Computed values

Calculations on a C atom (bonded to O and Mo; C-O 1.14 Å, C-Mo 2.07 Å; one of 3 alike) of intact adsorbed Mo(CO)6 on clean (100) surface of silicon with p(2×2) ordering of buckled dimers (at a coverage of 0.85/nm²) with PBEsol ΔSCF on r²SCAN+rVV10 geometries (remark: its lab check passed, but had no case like this; at best metastable, as a reacted form is lower; less sure, as electrons probably drifted into a level that the hole pulls down) yield a core-level C 1s binding energy (from the vacuum level of the adsorbate-free surface, calibrated to one measured line) of 292.07 eV.

With LAK ΔSCF on r²SCAN geometries, we obtain for an O atom (neighbours Zn at 1.96 Å (which has 4 O), Zn at 2.02 Å (4 O), Zn at 2.09 Å (4 O), In at 2.20 Å (6 O)) in amorphous InGaZnO4 cooled from the melt at 3 K/ps (sample 7, generated by quenching, no defect introduced) (remark: not checked against measurements; a learned potential made the glass) a core-level O 1s binding-energy shift (relative to its element's mean in the defect-free film) of -0.11 eV.

With PBE0-D3(BJ) on r²SCAN+rVV10 geometries, we obtain for one HF molecule in a-BN with sp² hybridization (energetically preferred site in one glass model, centered 2.66 Å from the nearest atom of the unperturbed network, closest approach H–N at 1.68 Å) (remark: not checked against measurements; the glass is a bond-switching model; for the intact gas, which may also react with the glass) a solution energy (from the free gas, negative if bound) of -0.54 eV.

With LAK on r²SCAN geometries, we obtain for an O atom (bonded to 1 In and 2 Ga at 1.81 to 2.20 Å) in amorphous In-Ga-Zn oxide (In:Ga:Zn = 1:2:1) (defect-free, quenched sample 4) (remark: such values missed their lab check; a learned potential made the glass) a quadrupole coupling C_Q of ¹⁷O of -3.67 MHz.

With DFT-r2SCAN, we obtain for a Si dangling bond (backed by two Si and one Ge) near the interface of HfO2/SiO2 on Si0.75Ge0.25(001) strained to Si (0.4 Å into the Si0.75Ge0.25 from interface 1, the upper (001) face of Si0.75Ge0.25 against SiO2, total charge +1, reaction: Si-H → bare Si + H in a nearby bond) (remark: one path at one site in one model; the same calculation in HSE06 missed its lab check) an energy of the transition state relative to the neutral passivated site alone and a hole at the valence edge of Si0.75Ge0.25 of 2.56 eV.

With RPBE//r²SCAN+rVV10, we obtain for a full inhibitor layer of butanethiol (bound by BuSH + OH* → C4H9S* + H2O) on model ruthenium native oxide, disordered RuO2 on Ru(0001), OH density 3.8 per nm² (A = 1.57 nm², θ = 3.8 molecules nm⁻²) (remark: r2SCAN+rVV10 missed its lab check on layers' densities and losses; its electronic state is in doubt; one patch of a glass that a learned potential made; sensitive to the site) a mean reaction energy per molecule of -0.37 eV and a reaction energy of putting back the most weakly held molecule of 0.13 eV.

With DFT-PBEsol, we obtain for interstitial H at the coincidence interface of B20 CoSi(001) with Ti-terminated TiN(111) (1 solute per 1.15 nm², 6:15 surface unit cell match, twist angle 0°, TiN strain 1.5% and -2.4%) (remark: the same calculation in r2SCAN missed its lab check; an idealized interface, with no sites tried inside the TiN; the interface was relaxed in a higher electronic state; the conductor would break within itself first) a Rice-Wang change in the work of separation per solute atom (negative if embrittling) (solute on the TiN fracture surface) of -1.06 eV.

Calculations on a free-standing (100) film of 6 cation layers cut from polar orthorhombic (Pca21) Hf0.5Zr0.5O2 (polar axis c, Hf and Zr in alternate planes, with 2 HCl taken up on each face per 26 Å² cell) with HSE06 on r²SCAN+rVV10 geometries (remark: not checked against measurements; sensitive to the arrangement of H; the k-mesh can miss a band edge) yield an ionisation energy (polarization's positive face) of 8.35 eV, an ionisation energy (polarization's negative face) of 8.59 eV, an electron affinity (polarization's positive face) of 3.82 eV, an electron affinity (polarization's negative face) of 4.07 eV and a calculated band gap (counting any surface states) of 4.53 eV.

Calculations on the reaction O-[C5H13O2Si]* + HfI4 → O-HfI3* + [C5H13O2Si]I at a full inhibitor layer of trimethoxy(propyl)silane (bound by Si(nPr)(OMe)3 + H* → SiC5H13O2* + CH4O; 2.8 per nm²), less one molecule per cell, on amorphous SiO2 with 4.1 OH per nm² (1.45 nm² cell, gas at 10 Pa) with transition-state theory on optB88-vdW//r²SCAN+rVV10 (remark: not checked against measurements; one patch of a glass that a learned potential made; the slab has a lower form; with estimated vibrations) yield a log10 of the net rate per site in s⁻¹, ignoring competing reactions (150 °C) of -12.0, a log10 of the net rate per site in s⁻¹, ignoring competing reactions (250 °C) of -7.5 and a log10 of the net rate per site in s⁻¹, ignoring competing reactions (350 °C) of -6.3.

With vdW-DF2, we obtain for SiMe3(OH) adsorbed on bare cubic TaN(100), distorted (coverage 0.65 per nm², intact) (remark: the same calculation in r2SCAN+rVV10 missed its lab check; the thin slab distorts; the surface is metastable, as it has a lower form; at best metastable, as a reacted form is lower in r2SCAN+rVV10) an adsorption energy (negative if bound) of -1.12 eV.

Calculations on the band of the bend of OH bonded to two Al (the 4th highest in wavenumber of 4 such; 3 modes per cell) at the reacting site after the step O-H* + Hf(MeCp)2Me(OMe) → O-Hf(MeCp)2(OMe)* + CH4 on hydroxylated α-Al2O3(0001), with 15.3 bridging OH per nm² (1.4 nm² cell) with r²SCAN+rVV10 (remark: such values missed their lab check in r2SCAN+rVV10; the product may have lower forms; less sure, as it couples to atoms that were held) yield a harmonic wavenumber of the band's lowest mode of 618 cm-1 and a harmonic wavenumber of the band's highest mode of 640 cm-1.

With B2GP-PLYP-D3(BJ)//ωB97X-D3(BJ), we obtain for the gas-phase ion-pair formation e⁻ + B(SiMe3)Cl2 → B(SiMe3)Cl⁺ + Cl⁻ + e⁻ (remark: not checked against measurements) a thermochemical threshold energy at 0 K of 7.79 eV.

Calculations on diffusion of interstitial sulfur in AlIr in #221 (at 1 bar S2, assuming a dilute solution and no compound formation) with PBEsol + harmonic transition-state theory on rescaled r²SCAN geometries and vibrations (remark: not checked against measurements; the real crystal is probably full of vacancies, unlike this ideal one; the small cell strains the interstitial, raising its energy; the small cell strains the saddle, raising its energy) yield a log10 of the permeability in atoms/(m s) (100 °C) of -67.6, a log10 of the permeability in atoms/(m s) (400 °C) of -29.8 and a log10 of the permeability in atoms/(m s) (800 °C) of -12.2.

Calculations on H2O adsorbed on a full inhibitor layer of acetic acid (bound by AcOH → C2H3O2* + ½ H2; 5.6 per nm²) on TiN(100) (clean surface) (slab cell with a surface area of 1.78 nm²) with transition-state theory on r²SCAN+rVV10 (remark: this method missed its lab check on layers' densities and losses) yield a Arrhenius activation energy of molecular desorption (250 °C) of 0.63 eV, a log10 of the prefactor of molecular desorption in s⁻¹ (250 °C) of 15.7, a log10 of the rate constant of molecular desorption in s⁻¹ (150 °C) of 8.2, a log10 of the rate constant of molecular desorption in s⁻¹ (250 °C) of 9.7, a log10 of the rate constant of molecular desorption in s⁻¹ (350 °C) of 10.6 and a log10 of the rate constant of molecular desorption in s⁻¹ (450 °C) of 11.3.

Calculations on an In atom (bonded to 5 O at 2.11 to 2.30 Å) in a-In–Ga–Zn–O with cation ratio In:Ga:Zn = 2:2:1 (sample 8, generated by quenching, no defect introduced) with LAK on r²SCAN geometries (remark: such values missed their lab check, which had only other elements; a learned potential made the glass) yield a quadrupole coupling C_Q of ¹¹⁵In of 260 MHz.

With r²SCAN+rVV10//rev-vdW-DF2, we obtain for C2H4* dissociation to 2 CH2* on Rh(111) (remark: the same calculation in rev-vdW-DF2 missed its lab check; the slab's lower magnetic state isn't used) an activation barrier from the adsorbed reactant of 1.25 eV and an energy of the transition state relative to the gas-phase reactant of -0.24 eV.

With DFT (LDA), we obtain for Hf0.5Zr0.5O2:Sb (Pca2₁, 18.8% cation-site substitution, 4.69% of O sites vacant for charge balance) (fully relaxed, single Hf13Zr13Sb6O61 SQS) (remark: not checked against measurements) a lattice constant a of 5.264 Å, a lattice constant b of 5.040 Å and a lattice constant c of 5.072 Å.

Calculations on an In atom (bonded to 5 O; 3.75 Å from the defect) at an O vacancy (charge +2; the missing O was bonded to 2 In and 2 Zn; nearest metals Zn at 2.1 Å, In at 2.3 Å, In at 2.5 Å, Zn at 3.0 Å and Zn at 3.1 Å) in amorphous indium zinc oxide with an atomic In:Zn ratio of 1:1 with HSE06 on r²SCAN geometries (remark: such values missed their lab check, which had only other elements; a learned potential made the glass) yield a quadrupole coupling C_Q of ¹¹⁵In of -106 MHz.

With r²SCAN-D4//PBE0-D3(BJ), we obtain for the gas-phase reaction In(Me-amd) + H2O → In(OH) + HMe-amd (Me-amd: N,N'-dimethylacetamidinato) (remark: not checked against measurements; the saddle lies below the separated products; the reactants first form a complex; the barrier from the reactants' complex may be much higher) an activation enthalpy at 298 K (one step, from separated reactants) of -33.6 kJ/mol.

Calculations on P21/c HfO2 (lattice-matched to the polar phase's (011) plane under -2% biaxial strain, in its own preferred orientation by energy) with DFT-PBEsol (remark: not checked against measurements) yield a calculated band gap of 4.19 eV.

With ωB97X-D3(BJ), we obtain for gaseous Hf(SH)3⁻ (singlet, rearranged, anion of: tris(sulfanyl)hafnium) a shortest Hf-S distance of 2.247 Å.

Calculations on the gas-phase reaction [Ag(OMe)]2 → 2 Ag(OMe) with ωB97M-V//PBE0-D3(BJ) (remark: not checked against measurements) yield a dissociation enthalpy at 298 K of 181.3 kJ/mol, a Gibbs energy of reaction at 298 K and 1 bar of 132 kJ/mol, a Gibbs energy of reaction at 500 K and 1 bar of 97 kJ/mol and a Gibbs energy of reaction at 700 K and 1 bar of 63 kJ/mol.

Calculations on an isolated neutral Mg–Mo atom pair (most stable electronic state found, plus sign indicates excess positive charge on the Mo side) with scalar-relativistic r²SCAN yield a dipole moment (1.8 Å apart) of 0.99 D, a dipole moment (2 Å apart) of 0.81 D, a dipole moment (2.2 Å apart) of 0.51 D, a dipole moment (2.4 Å apart) of 0.45 D, a dipole moment (2.6 Å apart) of 0.37 D and a dipole moment (2.8 Å apart) of 0.28 D.

With LAK ΔSCF on r²SCAN geometries, we obtain for a Zn atom (neighbours O at 1.95, 2.00 and 2.03 Å; H at 1.69 Å; nearest metal In at 2.85 Å; 1.69 Å from the defect) at interstitial H (charge -1; as H on metal; nearest metals Zn at 1.7 Å, In at 1.9 Å, Ga at 2.9 Å, Zn at 3.4 Å and Zn at 3.5 Å) in a-In–Ga–Zn–O with cation ratio In:Ga:Zn = 1:1:2 (remark: not checked against measurements; a learned potential made the glass; usually not the lowest form at this charge; without the cell's charged background, about 0.2 eV higher per unit of positive charge) a core-level Zn 2p binding-energy shift (relative to its element's mean in the defect-free film) of 0.36 eV.